DFT results

| crystal | case | method | remark | result |
|---|---|---|---|---|
| Cl on O's site in amorphous In-Zn oxide (In:Zn = 1:1) | at an O site originally bonded to Zn at 1.93 Å, In at 2.11 Å, In at 2.13 Å, In at 2.62 Å | HSE06 (relaxed in HSE06) | a learned potential made the glass; not checked against measurements; one site in one model; includes a lasting rearrangement of the glass; in a larger cell the conduction band may take its electrons | trap depth Ec − Et (-/+) -1.08 eV |
| InGaZnO₄ (amorphous) | Ga atom (bonded to 4 O; 3.67 Å from the defect) at interstitial H (charge +1; as a hydroxyl; nearest metals Ga at 2.6 Å, In at 2.6 Å, Zn at 2.6 Å, Zn at 2.9 Å and Ga at 3.2 Å) | HSE06 on r2SCAN geometries | such values missed their lab check; a learned potential made the glass; includes a lasting rearrangement of the glass; the sign means little, as η is near 1 | C_Q(⁷¹Ga) 16.3 MHz |
| rutile-type TiO₂ with 1 substitutional Mg on the Ti sublattice and 1 vacancy on the O sublattice per 8-formula-unit cell | (110) film with in-plane lattice fixed to MoO₂, most favorable arrangement found, P1 symmetry, a ≤ b in the ideal rutile frame | GGA-PBEsol | not checked against measurements; for one orientation of the dopants | a 4.787 angstrom; cell parameter along the b axis 4.799 angstrom; cell parameter along the c axis 2.774 angstrom; V/Z 31.86 Å³; maximum deviation from 90° of the angles between lattice vectors 0.4 ° |
| V_O–2H complex near the interface of a-Al₂O₃ on a-InGaZn₄O₇ | 0.1 Å deep in a-Al₂O₃, measured from interface 1 | HSE | one site in one model; a nearby site is lower; a lower state of another sort isn't counted; a lower structure may be missing; the passivant doesn't stay bonded at the defect; not checked against measurements | energy released on binding 2 free H atoms, for EF = E_VBM of amorphous InGaZn₄O₇ 8.82 eV; EB (positive = exothermic binding) from 2 atomic H, midgap EF in a-InGaZn₄O₇ 6.35 eV |
| SnI4 adsorbed on hydroxylated α-Al2O3(0001), with 15.3 bridging OH per nm² | coverage 0.73 per nm², intact | rev-vdW-DF2//r2SCAN+rVV10 | not checked against measurements | adsorbate binding energy Eb (more negative = stronger binding) -0.63 eV |
| aqueous conversion of [Zn(C3H6NO3)(H2O)4]⁺ (octahedral, singlet, ligand bound by 1 amine N and 1 carboxyl O, protonated at alcohol O) to [Zn(C3H6NO3)(H2O)3]⁺ (square pyramidal, singlet, ligand bound by 1 amine N and 1 carboxyl O, protonated at alcohol O) | balanced by liquid water; ligand, in any protonation state: L-serinate | ωB97M-V/SMD//B3LYP-D4 with no outer waters | not checked against measurements | standard ΔG at 25 °C 4.3 kJ/mol |
| the gas-phase dissociation AsH2(OiPr)⁻ → AsH(OiPr)⁻ + H | - | ωB97M-V//ωB97X-D3(BJ) | not checked against measurements; the ion is at best metastable | fragmentation energy at 0 K 1.55 eV |
| O3 adsorbed on 4H-SiC(0001), with one H on each top Si atom | coverage 1.02 per nm², intact | r2SCAN+rVV10 | at best metastable, as a reacted form is lower in r2SCAN+rVV10 | shortest non-bonded adsorbate O to surface H distance 2.44 angstrom; largest change in d(O–O) from the free to the adsorbed molecule 0.005 angstrom |
| vapor-phase oxidative addition (OA) step Co(CO)₂(NO) + NH₃ → CoH(NH₂)(CO)₂(NO) | - | transition-state theory with Eckart tunneling on ωB97M-V//ωB97X-D3(BJ) | this method missed its lab check on rates; spin-contaminated; may be far slower at low pressure | log₁₀ reaction probability per collision (100 °C, high-pressure limit) -24.1; log₁₀ reaction probability per collision (200 °C, high-pressure limit) -19.9; log₁₀ reaction probability per collision (300 °C, high-pressure limit) -17.1; log₁₀ reaction probability per collision (400 °C, high-pressure limit) -15.1 |
| the aqueous equilibrium [Ru(C6H4O2)(H2O)4]⁺ ⇌ [Ru(C6H4O2)(OH)(H2O)3] + H⁺ | ligand, in any protonation state: catecholate | r2SCAN-D4/SMD//B3LYP-D4 with no outer waters and a literature proton hydration energy | the same calculation in ωB97M-V/SMD missed its lab check; the method's mean absolute error on like measurements is 4.0 log units | ionisation constant pKa at 25 °C 2.7 |
| amorphous In-Zn oxide (In:Zn = 1:5) | Zn atom (bonded to 4 O; 2.90 Å from the defect) at an O vacancy (charge +2; the missing O was bonded to 4 Zn; nearest metals Zn at 1.7 Å, Zn at 2.1 Å, Zn at 2.9 Å, Zn at 2.9 Å and Zn at 3.0 Å) | LAK on r2SCAN geometries | such values missed their lab check; a learned potential made the glass | C_Q(⁶⁷Zn) 28.2 MHz |
| BH3 adsorbed on Si(100)-(2×1), with one Cl on each dimer atom | coverage 0.85 per nm², intact | ωB97M-V//r2SCAN+rVV10 | not checked against measurements; counts from the monomer, though the vapour can be largely dimers; at best metastable, as a reacted form is lower in r2SCAN+rVV10 | adsorbate binding energy Eb (more negative = stronger binding) -0.33 eV |
| (001)-oriented monoclinic HfO₂ with an aminated surface of 3.8 NH₂ bridges and 3.8 OH bridges per nm² | full inhibitor layer of butanethiol (bound by BuSH + NH2* → C4H9S* + NH3), supercell area 1.06 nm², surface density 3.8 molecules per nm² | r2SCAN+rVV10 | the slab has a lower form | slab HOMO energy vs. vacuum -6.04 eV; lowest unoccupied level of the slab relative to vacuum -2.59 eV |
| amorphous Ga-Zn oxide (Ga:Zn = 1:2) | O atom (bonded to 2 Ga and 1 Zn; 2.91 Å from the defect) at an O vacancy holding one H (charge +1; as H on metal; the missing O was bonded to 2 Ga and 2 Zn; nearest metals Ga at 1.7 Å, Zn at 2.5 Å, Zn at 2.7 Å, Zn at 3.4 Å and Ga at 3.6 Å) | LAK on r2SCAN geometries | such values missed their lab check; a learned potential made the glass; includes a lasting rearrangement of the glass | ¹⁷O quadrupole coupling C_Q (eQV_zz/h) 4.87 MHz |
| gaseous IrMe(CO)⁻ | doublet, anion of: carbonyl(methyl)iridium | ωB97X-D3(BJ) | - | ZPVE 1.143 eV; highest harmonic vibrational frequency 3031 cm⁻¹ |
| breaking of the W–O bond in the WO₃ model compound WO₂(OH)-OWO₂OH by ethanoic acid under aqueous conditions | plus 3 explicit H2O, etchant conc. 1 M, route beginning with attachment of the incoming group to the metal | PBE0-D3(BJ)/SMD//B3LYP-D4 | this method missed its lab check; includes the metal's uptake of water; the metal may hold too few waters; forms with a further bridge, which can be much lower, were left out | Gibbs free energy of the reactant complex relative to the separated reactants at 25 °C -27.1 kJ/mol; activation free energy from the separated reactants to the first transition state (W–O bond formation) at 25 °C 4.0 kJ/mol; Gibbs free energy of the first intermediate (bond intact, new non-water ligand on the metal) relative to the separated reactants at 25 °C -24.7 kJ/mol; relative Gibbs energy of TS2 (hydrogen transfer, 25 °C, separated reactants as zero) 5.1 kJ/mol; Gibbs free energy of the second intermediate (bond intact, new non-water ligand on the metal) relative to the separated reactants at 25 °C 5.0 kJ/mol; free energy of the product complex with respect to the isolated reactants at 25 °C 7.9 kJ/mol |